Simulation summary

At the evGW0@PBEsol level, Ba₂GeO₆Si (P2₁, No. 4) shows a calculated band gap of 6.59 eV.

According to PBEsol, AlGa₂N₃ (I4̄m2, No. 119) (uniaxial strain ε = -1.6% along [110]) has a lowest optical phonon at the zone centre (negative if imaginary) of 171.5 cm⁻¹, a mean lattice thermal conductivity at 300 K of 117.0 W/(m K), a lattice thermal conductivity across the c axis at 300 K of 134.0 W/(m K) and a mean lattice thermal conductivity at 300 K with a single isotope of each element of 127.8 W/(m K).

At the PBEsol level, AuCsKP (P2₁/m, No. 11) (external pressure of 2 GPa) shows a calculated smallest direct gap of 0.719 eV.

According to PET-OMAD-S (machine-learned potential), HfO₈Ru₂Ti (Cmmm, No. 65) has a volume of 10.9 Å³ per atom.

At the PBEsol level, F₆HgSi (R3̄, No. 148) shows a volume of 12.8 Å³ per atom.

According to HSEsol+SOC, Sr2MgAlIn2 (Cm) (+0.75% uniaxial strain along [010]) has a volume of 28.1 Å³ per atom.

At the HSE06 level, Cl₄CsNa₂Tl (P2/m, No. 10) shows a calculated smallest direct gap of 4.859 eV, a hole mass (harmonic mean over directions) of 1.390 m_e, a shear modulus (Hill average) of 8.78 GPa, a Young's modulus (Hill average) of 22.75 GPa, a Poisson's ratio (Hill average) of 0.296 and a longitudinal speed of sound in a polycrystal of 2.889 km/s.

According to HSE06, GeSi₃ (P4̄m2, No. 115) ([100]–[001] shear strain: +1.5%) has a calculated band gap of 0.88 eV.